Computed values

Compound; Symmetry; Case; Functional; E_f [eV]
cristobalite-type BAsO4; I-4; neutral B-on-As antisite, 30-atom cell, from the pure elements; GGA-PBEsol; 0.5
tetragonal BeZn₃O₄; #121; neutral vacant Be site, 32-atom cell, from the pure elements; SevenNet-0 (machine-learned potential); 8.1